First-principles data

clean Ru(0001), reaction Rh(acac)3 → C15H20O6Rh* + H* (by C-H scission; Rh(acac)3 = tris(acetylacetonato)rhodium) at a full inhibitor layer of aniline (bound by aniline → C6H6N* + ½ H2; 1.9 per nm²), slab cell with a surface area of 1.57 nm² by r2SCAN+rVV10 (remark: not checked against measurements) => energy of the transition state with respect to the separated reactants -0.44 eV, energy barrier with respect to the adsorbed state 0.59 eV, transition-state destabilization by the inhibitor (positive if raised), inhibited minus uninhibited surface at their respective best sites 3.00 eV, energy change of reaction from isolated reactants to adsorbed products -1.20 eV
a-HfO2 slab with 6.7 surface OH per nm², reaction O-H* + HfCl4 → O-HfCl3* + HCl at a full inhibitor layer of butanoic acid (bound by nPrCOOH + OH* → C4H7O2* + H2O; 5.0 per nm²), slab cell with a surface area of 1.19 nm² by r2SCAN+rVV10 (remark: not checked against measurements; a lower path may exist; from a constrained structure, not a true saddle; one patch of a glass that a learned potential made) => energy of the transition state with respect to the separated reactants 2.56 eV, energy barrier with respect to the adsorbed state 3.02 eV, transition-state destabilization by the inhibitor (positive if raised), inhibited minus uninhibited surface at their respective best sites 4.20 eV
a-SiO2 slab with 4.1 surface OH per nm², reaction O-H* + Ta(NtBu)(NMe2)3 → O-Ta(NHtBu)(NMe2)3* (Ta(NtBu)(NMe2)3 = (tert-butylimido)tris(dimethylamido)tantalum) at a full inhibitor layer of (dimethylamino)trimethylsilane (bound by SiMe3(NMe2) + H* → SiC3H9* + C2H7N; 2.8 per nm²), slab cell with a surface area of 1.45 nm² by r2SCAN+rVV10 (remark: not checked against measurements; one patch of a glass that a learned potential made; the slab has a lower form) => energy of the transition state with respect to the separated reactants 1.64 eV, energy barrier with respect to the adsorbed state 2.31 eV, energy change of reaction from isolated reactants to adsorbed products 1.03 eV
clean W(110), reaction [C6H5N]H* + LaCp3 → [C6H5N]La(C5H5)2* + CpH (LaCp3 = tris(cyclopentadienyl)lanthanum) at a full inhibitor layer of aniline (bound by aniline → C6H6N* + ½ H2; 2.7 per nm²), slab cell with a surface area of 1.48 nm² by rev-vdW-DF2//r2SCAN+rVV10 (remark: not checked against measurements) => energy of the transition state with respect to the separated reactants 0.56 eV, energy barrier with respect to the adsorbed state 1.55 eV, energy change of reaction from isolated reactants to adsorbed products 0.00 eV, reaction energy including product desorption, relative to the separated reactants 0.60 eV
bare TiN(100), reaction Ru(tmm)(CO)3 → Ru(tmm)(CO)2* + CO* (Ru(tmm)(CO)3 = tricarbonyl(trimethylenemethane)ruthenium) at a full inhibitor layer of pinacolborane (bound by HBpin → HBpin*; 2.2 per nm²), 1.78 nm² cell by rev-vdW-DF2//r2SCAN+rVV10 (remark: not checked against measurements; from a constrained structure, not a true saddle) => energy of the transition state with respect to the separated reactants 1.06 eV, energy barrier with respect to the adsorbed state 1.39 eV, transition-state destabilization by the inhibitor (positive if raised), inhibited minus uninhibited surface at their respective best sites 1.36 eV
bare Cu(111), reaction [C2H4S2]H* + Ru(EtCp)2 → [C2H4S2]Ru(EtCp)* + EtCpH (Ru(EtCp)2 = bis(ethylcyclopentadienyl)ruthenium) at a full inhibitor layer of 1,2-ethanedithiol (bound by ethanedithiol → C2H5S2* + ½ H2; 6.1 per nm²), 1.48 nm² cell by optB88-vdW//r2SCAN+rVV10 (remark: not checked against measurements) => energy of the transition state with respect to the separated reactants 0.77 eV, energy barrier with respect to the adsorbed state 1.65 eV, energy change of reaction from isolated reactants to adsorbed products -0.43 eV, reaction energy including product desorption, relative to the separated reactants 1.05 eV